Task: estimate the DFT (PBE) result for a Cd_In center in rhombohedral ordered In₀.₅Al₀.₅Sb (R3m, #160) (1 out of 7) (remark: doubtful).
Answer: energy of substitution 0.4 eV

Q: What does DFT-LDA give for the (110) surface of AuSn3 (P4/mmm) (6.3 Å film) (remark: doubtful)?
A: The density of states N(E) averaged over approximately EF ± 0.2 eV is 0.589 states/eV per atom.

Task: estimate the DFT (PBEsol) result for rhombohedral In₈SbP₃As₄ (R3m, #160).
Answer: ΔH_mix relative to In₂PAs (R3m) and In₂SbAs (R3m) 10.57 meV atom⁻¹

Task: estimate the DFT-LDA result for a neutral V_Al center (site 2 of 4) in orthorhombic TiMoAl₄ (Amm2, #38) (-1% biaxial strain in the (010) plane of the ordered structure, 36-atom supercell).
Answer: density of states N(E) averaged over approximately EF ± 0.4 eV 0.606 states/eV per atom

Q: What does DFT (PBE) give for the tetragonal LaCo₂As₂ (101) surface (I4/mmm, #139) (3.8 Å slab)?
A: The surface energy is 1.0 J/m².

Q: What does DFT (PBEsol) give for a C_N center (site 2 of 3) in rhombohedral ordered Hf₀.₂Ti₀.₈N (R-3m, #166) (1 out of 20) (remark: doubtful)?
A: The energy of substitution is 1.7 eV.

Task: estimate the DFT-LDA result for rhombohedral Sc₂YInO₆ (R3, #146).
Answer: ε(0) 17

Q: What does DFT-LDA give for the trigonal NiZnSn₂ (11-20) surface (P-3m1, #164) (8.3 Å slab)?
A: The vacuum work function is 4.7 eV.

Q: What does PBE+rVV10L give for tetragonal Li₄RhH₄ (I4/m, #87) (remark: doubtful: it includes the strain energy of another functional's geometry)?
A: The ΔEf is -0.4 eV per atom.

Q: What does DFT (PBEsol) give for the tetragonal molybdenum mononitride (110) surface (I4/mmm, #139) (6.0 Å slab) (remark: doubtful: it includes the strain energy of another functional's geometry)?
A: The surface energy is 1.9 J/m².

Task: estimate the DFT (PBEsol) result for the orthorhombic VNbO₄ (100) surface (Imm2, #44) (7.9 Å slab).
Answer: mean nearest-neighbour (NN) spacing 1.835 Å, z_max − z_min of the slab's atomic positions 6.288 Å and closest atom–atom distance 1.803 Å

Q: What does AM05 give for the (10-10) surface of Zr2AlN (P63/mmc) (14.0 Å film) (remark: doubtful: it includes the strain energy of another functional's geometry)?
A: The surface energy is 2.5 J/m².

Q: What does HSE06@PBE give for a 2D form of monoclinic ordered W₀.₅Mo₀.₅S₂ (C2/m, #12) (1 monolayer)?
A: The valence band maximum below the vacuum level is 6.0 eV.

Task: estimate the DFT-LDA result for the tetragonal MnFe (110) surface (P4/mmm, #123) (8.6 Å slab) (remark: doubtful).
Answer: density of states N(E) averaged over approximately EF ± 0.2 eV 1.734 states/eV per atom

Q: What does HSE06 hybrid DFT give for a neutral V_O center (site 2 of 4) in monoclinic K₆Si₂O₇ (P2₁/c, #14) (30-site supercell)?
A: The calculated maximum gap around the Fermi energy is 3.309 eV and the calculated occupied-unoccupied gap is 3.309 eV.

Q: What does DFT (PBE) give for the molybdenum (111) surface (7.3 Å slab)?
A: The vacuum work function is 4.1 eV.
Experiment gives it a work function of 4.36 eV (bcc, single crystal, (111) face).

Task: estimate the HSE03 result for a neutral Se-on-Ga antisite (next to 1 Al, 2 S and 1 Se) in a sheet of AlGa5Se3S3 (36-atom cell).
Answer: calculated maximum gap around the Fermi energy 1.878 eV, calculated occupied-unoccupied gap 0.488 eV, total spin magnetic moment of the cell 1 μB and maximum local spin moment 0.154 μB

Task: estimate the DFT (PBEsol) result for tetragonal CoCu₂ (I4/mmm, #139).
Answer: lattice parameter along the a axis 2.449 Å, unit-cell edge length c 11.00 Å, density 9.364 g/cm3, mean nearest-neighbour (NN) spacing 2.449 Å and closest atom–atom distance 2.449 Å

Task: estimate the DFT-LDA result for a neutral V_O center (site 2 of 6) in orthorhombic ordered Hf₀.₂₅Zr₀.₇₅O₂ (Pmm2, #25) (24-atom supercell, elemental reference states).
Answer: E_f 6.6 eV

Task: estimate the DFT (PBEsol) result for Hf2N2S (P63/mmc).
Answer: frequency of the lowest Γ-point optical mode (negative values denote imaginary frequencies) 53.46 cm-1, ⟨ε∞⟩ 8.878 and orientationally averaged refractive index in the long-wavelength limit 2.979

Task: estimate the DFT-LDA result for P substituting for C in rock-salt ZrC (Fm-3m) (1 in 16) (remark: doubtful: it includes the strain energy of another functional's geometry).
Answer: energy of substitution -0.1 eV

Q: What does r2SCAN meta-GGA give for monoclinic ordered NiGe₀.₂₅Si₀.₇₅ (Pm, #6)?
A: The density of states N(E) averaged over approximately EF ± 0.4 eV is 0.261 states/eV per atom.

Task: estimate the MACE-MPA-0 (machine-learned potential) result for a (100)-oriented surface of vanadium dioxide(B) (C2/m, #12) (17.2 Å slab).
Answer: surface energy 0.7 J/m²

Task: estimate the r2SCAN meta-GGA result for Cu substituting for Ag in Ta2AgAl5 (P4/mmm) (1 in 4).
Answer: density of states N(E) averaged over approximately EF ± 0.4 eV 0.488 states/eV per atom

Task: estimate the DFT-LDA result for the trigonal Hg₃Zn₂CdS₃Se₃ (10-10) surface (P31m, #157) (6.2 Å slab) (remark: doubtful: it includes the strain energy of another functional's geometry).
Answer: surface energy 0.5 J/m²

Task: estimate the HSEsol result for a neutral P vacancy (site 2 of 4) in In5P4As (Cm) (30-atom cell).
Answer: calculated maximum gap around the Fermi energy 0.973 eV and calculated occupied-unoccupied gap 0.000 eV

Task: estimate the r2SCAN meta-GGA result for a neutral V_Ba center in matlockite-type BaFCl (24-site supercell).
Answer: average nearest-neighbor outward relaxation at the defect site 0.224 Å and maximum host-atom displacement 0.226 Å

Q: What does r2SCAN meta-GGA give for a neutral V_Se center (site 2 of 3) in trigonal ordered MgSe₀.₇₅Te₀.₂₅ (P3m1, #156) (32-atom supercell, elemental reference states) (remark: doubtful: it includes the strain energy of another functional's geometry)?
A: The E_f is 4.6 eV.

Task: estimate the DFT (PBE) result for a Ga_Si center (site 3 of 4) in monoclinic silica (C2, #5) (Ga doping level: 25%).
Answer: lattice parameter along the a axis 8.106 Å, length of lattice vector b 12.13 Å, unit-cell edge length c 5.025 Å, average of the 4 shortest interatomic distances from the doping site 1.841 Å and relative change in mean atomic volume 8.785 %

Task: estimate the HSE06 hybrid DFT result for the (101) surface of Li2PdH4 (I4/mmm) (7.4 Å film).
Answer: electron affinity χ 3.2 eV

Q: What does DFT (PBEsol) give for a neutral V_Hf center in rhombohedral HfZrCN (R3m, #160) (28-site supercell)?
A: The average nearest-neighbor outward relaxation at the defect site is 0.130 Å and the maximum host-atom displacement is 0.149 Å.

Task: estimate the SevenNet-0 (machine-learned potential) result for the (11-20) surface of TlYS2 (R-3m) (5.9 Å film).
Answer: surface energy 0.7 J/m²